First-principles data

Ga$_{3}$InP$_{2}$Sb$_{2}$ (space group C2, no. 5)
functional: DFT (PBEsol)
remark: without LO-TO splitting
ω$_{max}$(Γ): 350 cm-1

Heusler SnCo$_{2}$Mn, shear strain of +1.12% between the [110] and [001] directions
functional: DFT (r2SCAN)
remark: without LO-TO splitting
ω$_{max}$(Γ): 254 cm-1

Ga$_{3}$AlTe$_{4}$ (space group Pm$\bar{3}$m, no. 221)
functional: hybrid DFT (HSE06)
average volume per atom: 24.9 Å3/atom

GeSi$_{6}$C (space group P3m1, no. 156), +1.5% biaxial strain parallel to (0001), zero out-of-plane strain
functional: hybrid DFT (HSE06)
remark: without LO-TO splitting
ω$_{max}$(Γ): 652 cm-1

Fe$_{4}$Eu$_{3}$LaC$_{4}$ (space group I4mm, no. 107)
functional: DFT (PBEsol)
c$_{13}$: 27.54 GPa
c$_{33}$: 63.78 GPa
c$_{44}$: 14.53 GPa
highest spin magnetic moment among all atomic sites: 6.792 Bohr magnetons
Poisson's ratio ν$_{H}$ in the Hill approximation: 0.246
longitudinal wave velocity of the polycrystalline aggregate: 3.825 km s⁻¹

TiCu2Al (space group Fm-3m), -1% biaxial strain in the (110) plane
functional: EAM (force field)
lowest optical phonon frequency at Γ (imaginary shown as negative): 151.8 cm-1

HfMo3C4 (space group Cmmm)
functional: r²SCAN-L
formation enthalpy: -0.23 eV atom⁻¹

WSe$_{3}$ (space group Pm$\bar{3}$m, no. 221), under biaxial strain of +0.8% in the (001) plane
functional: vdW-DF-cx
remark: doubtful
energy relative to the unstrained structure: 1.604 meV/atom

Ta2V3Mo (space group R-3m)
functional: revTPSS
formation enthalpy: -0.15 eV atom⁻¹

In$_{3}$Te$_{2}$ (space group C2/m, no. 12)
functional: r²SCAN+SOC
density of states within about 0.4 eV of the Fermi energy: 0.327 states/eV per atom

IrRbSe$_{2}$ (space group R$\bar{3}$m, no. 166)
functional: DFT (PBEsol)
formation enthalpy: -0.61 eV atom⁻¹

Ni3In2Au (space group P6/mmm)
functional: DFT (r2SCAN)
phonon contribution to the basal-plane electrical resistivity at room temperature: 15.73 μΩ-cm
c-axis resistivity due to electron-phonon scattering at room temperature: 9.923 μΩ-cm
EPC constant λ: 0.319
electronic MFP λ$_{e}$ (T = 300 K): 8.528 nm

SiGeO$_{4}$ (space group P1, no. 1), +1% biaxial strain parallel to (100), zero out-of-plane strain
functional: DFT (r2SCAN)
static dielectric constant ε$_{0}$: 5.1

Sn$_{2}$HfGeO$_{8}$ (space group C2/m, no. 12)
functional: OFR2
average electron effective mass: 0.28 mₑ

SrB2PtO6 (space group R-3), at 8 GPa
functional: DFT (PBEsol)
average volume per atom: 10.8 Å3/atom

NaKAsH (space group P3m1, no. 156)
functional: DFT (r2SCAN)
directional harmonic mean hole mass ⟨1/m$_{h}$*⟩⁻¹: 0.921 mₑ